Computed values

With AM05, we obtain for MnCoRu4Sb2 (manganese cobalt ruthenium antimonide) [P4/mmm] (superlattice, 1/1 stacking) a net magnetization of 0.75 μB per atom. With PBEsol+SOC, we obtain for Co3Pt intermetallic [I4/mmm] a net magnetization of 1.34 μB per atom. Calculations on CrFeSiGe [P4/mmm] (2 + 2 superlattice) with PBEsol yield a net magnetization of 0.30 μB per atom. Calculations on IrFe2Co2Ni intermetallic [P2] (superlattice, 1/1 stacking) with LDA yield a net magnetization of 1.20 μB per atom. Calculations on La2MnRh2 intermetallic [Immm] with BEEF-vdW yield a net magnetization of 0.73 μB per atom. Calculations on B3C2Gd2 [Cmmm] with PBEsol yield a net magnetization of 2.02 μB per atom. With BEEF-vdW, we obtain for Hf2Ti2Fe3Ir intermetallic [P4mm] (superlattice, 2/2 stacking) (remark: doubtful: the cells may be in different spin or electronic states, so their differences needn't come from the stated change) a net magnetization of 0.02 μB per atom. Calculations on BiBr2O2Sm [P4mm] (superlattice, 1/1 stacking) with LDA (VWN) yield a net magnetization of 0.83 μB per atom. With WC, we obtain for MgMnSe2 (magnesium manganese selenide) [P4/mmm] (superlattice, 1/1 stacking) (remark: not the ground state) a net magnetization of 1.17 μB per atom. Calculations on AlCo2 [Fd-3m] with r2SCAN yield a net magnetization of 1.10 μB per atom. Calculations on MnTe [Fm-3m] with HSE06 (remark: not the ground state) yield a net magnetization of 2.48 μB per atom. With PBEsol, we obtain for MnNi4Cu3 intermetallic [P4/mmm] a net magnetization of 0.40 μB per atom. With r2SCAN, we obtain for Br2Cl2MnRb2 [Cmm2] (superlattice, 2/2 stacking) (remark: not the ground state) a net magnetization of 0.71 μB per atom. With r2SCAN+rVV10, we obtain for a sheet of MnSeTe (two layers, turned 180°, Se over Se) a net magnetization of 1.02 μB per atom. Calculations on FeMnMoV4W [Pm] (superlattice, 2/2 stacking) with r2SCAN (remark: doubtful: the cells may be in different spin or electronic states, so their differences needn't come from the stated change) yield a net magnetization of 0.10 μB per atom. Calculations on LaGdTa2O8 (lanthanum gadolinium tantalum oxide) [P2] (superlattice, 1/1 stacking) with mBEEF yield a net magnetization of 0.58 μB per atom.